{"formula": "methylated amorphous SiO2 (a model of SiOCH), with 2.8 Si-CH3 and 1.4 OH per nm²", "case": "reaction O-H* + SiH2I2 → O-SiH2I* + HI, 1.45 nm² cell, gas at 10 Pa", "xc": "transition-state theory on ωB97M-V//r2SCAN+rVV10", "remark": "r2SCAN+rVV10 missed its lab check on sticking probabilities; one patch of a glass that a learned potential made; the slab may have a lower form", "Arrhenius activation energy for reaction from the adsorbed state (250 °C) [eV]": 0.91, "log10 k_fwd (k_fwd in s⁻¹, adsorbed reactant) at 250 °C": 2.4, "log kb (base 10, backward reaction, s⁻¹) at 250 °C": -0.3, "decadic logarithm of the reaction probability per incident molecule at 250 °C": -9.3}
{"formula": "amorphous Al2O3 with 7.2 OH per nm²", "case": "reaction OH* + HCOOH → O2CH* + H2O, 1.11 nm² cell, gas at 10 Pa", "xc": "transition-state theory on HSE06-D3(BJ)//r2SCAN+rVV10", "remark": "r2SCAN+rVV10 missed its lab check on sticking probabilities; includes a surface proton's move; one patch of a glass that a learned potential made; the slab has a lower form; with estimated vibrations", "Arrhenius activation energy for reaction from the adsorbed state (250 °C) [eV]": 0.29, "log10 k_fwd (k_fwd in s⁻¹, adsorbed reactant) at 250 °C": 10.3}
{"formula": "a-Ta2O5 with an OH site density of 4.7 sites/nm²", "case": "reaction Ru(tmm)(CO)3 → Ru(tmm)(CO)2* + CO (Ru(tmm)(CO)3 = tricarbonyl(trimethylenemethane)ruthenium) at a full inhibitor layer of (dimethylamino)trimethylsilane (bound by SiMe3(NMe2) + H* → SiC3H9* + C2H7N; 3.9 per nm²), less one molecule per cell,, 1.27 nm² cell, gas at 10 Pa", "xc": "transition-state theory on r2SCAN+rVV10", "remark": "not checked against measurements; one patch of a glass that a learned potential made; the slab has a lower form; with estimated vibrations", "Arrhenius activation energy for reaction from the adsorbed state (250 °C) [eV]": 2.06, "log10 of the prefactor of the reaction from the adsorbed state in s⁻¹ at 250 °C": 12.8, "log10 k_fwd (k_fwd in s⁻¹, adsorbed reactant) at 250 °C": -7.1, "log kb (base 10, backward reaction, s⁻¹) at 250 °C": 10.6, "decadic logarithm of the reaction probability per incident molecule at 250 °C": -21.1}
{"formula": "clean (111) facet of Cu", "case": "reaction Hf(NMe2)4 → C8H23HfN4* + H* (by C-H scission; Hf(NMe2)4 = tetrakis(dimethylamido)hafnium) at a full inhibitor layer of trichloro(propyl)silane (bound by Si(nPr)Cl3 → SiC3H7Cl2* + Cl*; 2.0 per nm²), less one molecule per cell,, 1.48 nm² cell, gas at 10 Pa", "xc": "transition-state theory on r2SCAN+rVV10", "remark": "not checked against measurements; the inhibitors move aside, over an unknown barrier; with estimated vibrations", "Arrhenius activation energy for reaction from the adsorbed state (250 °C) [eV]": 0.58, "log10 of the prefactor of the reaction from the adsorbed state in s⁻¹ at 250 °C": 9.9, "log10 k_fwd (k_fwd in s⁻¹, adsorbed reactant) at 250 °C": 4.3, "log kb (base 10, backward reaction, s⁻¹) at 250 °C": 8.3, "decadic logarithm of the reaction probability per incident molecule at 250 °C": -3.8}